DFT results

Crystal & Symmetry & System & Functional & Result \\
\hline
Pt5Si3 & Pbam & start: r²SCAN & G₀W₀@r2SCAN & τe at 2 eV (G₀W₀) 12.4 fs; G0W0 electron inelastic mean free path at 2 eV 7.0 nm; G0W0 quasiparticle lifetime of holes 2 eV below the Fermi level 11.2 fs; inelastic mean free path (IMFP) of 2 eV holes from G₀W₀ 2.1 nm; G0W0 electron inelastic mean free path at 5 eV 2.1 nm \\
Y4As3Se & I4/mmm & - & G₀W₀@r2SCAN & τe at 2 eV (G₀W₀) 6.8 fs; G0W0 electron inelastic mean free path at 2 eV 4.7 nm; G0W0 electron inelastic mean free path at 5 eV 1.2 nm; G0W0 quasiparticle lifetime of holes 2 eV below the Fermi level 16.7 fs; inelastic mean free path (IMFP) of 2 eV holes from G₀W₀ 7.2 nm \\
CuYBa2 & Cmcm & start: r²SCAN & G₀W₀@r2SCAN & τe at 2 eV (G₀W₀) 2.0 fs; G0W0 electron inelastic mean free path at 2 eV 0.4 nm; G0W0 quasiparticle lifetime of holes 2 eV below the Fermi level 1.9 fs; inelastic mean free path (IMFP) of 2 eV holes from G₀W₀ 0.5 nm; G0W0 electron inelastic mean free path at 5 eV 0.2 nm \\
gamma′-AlCu3 & - & start: r²SCAN & G₀W₀@r2SCAN & τe at 2 eV (G₀W₀) 12.4 fs; G0W0 electron inelastic mean free path at 2 eV 14.0 nm; G0W0 quasiparticle lifetime of holes 2 eV below the Fermi level 18.2 fs; inelastic mean free path (IMFP) of 2 eV holes from G₀W₀ 5.6 nm; G0W0 electron inelastic mean free path at 5 eV 3.9 nm \\
Al4Ga & I4/m & - & G₀W₀@r2SCAN & τe at 2 eV (G₀W₀) 12.2 fs; G0W0 electron inelastic mean free path at 2 eV 18.3 nm; G0W0 electron inelastic mean free path at 5 eV 4.4 nm; G0W0 quasiparticle lifetime of holes 2 eV below the Fermi level 11.3 fs; inelastic mean free path (IMFP) of 2 eV holes from G₀W₀ 15.6 nm \\
TaZn2 & Fd-3m & - & G₀W₀@r2SCAN & τe at 2 eV (G₀W₀) 8.3 fs; G0W0 electron inelastic mean free path at 2 eV 5.0 nm; G0W0 electron inelastic mean free path at 5 eV 1.2 nm; G0W0 quasiparticle lifetime of holes 2 eV below the Fermi level 3.5 fs; inelastic mean free path (IMFP) of 2 eV holes from G₀W₀ 1.9 nm \\
TaTiN2 & P4/mmm & - & G₀W₀@r2SCAN & τe at 2 eV (G₀W₀) 3.4 fs; G0W0 electron inelastic mean free path at 2 eV 1.4 nm; G0W0 electron inelastic mean free path at 5 eV 0.6 nm; G0W0 quasiparticle lifetime of holes 2 eV below the Fermi level 5.6 fs; inelastic mean free path (IMFP) of 2 eV holes from G₀W₀ 5.3 nm \\
InMg2N & P63/mmc & - & G₀W₀@r2SCAN & τe at 2 eV (G₀W₀) 6.2 fs; G0W0 electron inelastic mean free path at 2 eV 8.4 nm; G0W0 electron inelastic mean free path at 5 eV 1.8 nm; G0W0 quasiparticle lifetime of holes 2 eV below the Fermi level 6.0 fs; inelastic mean free path (IMFP) of 2 eV holes from G₀W₀ 2.6 nm \\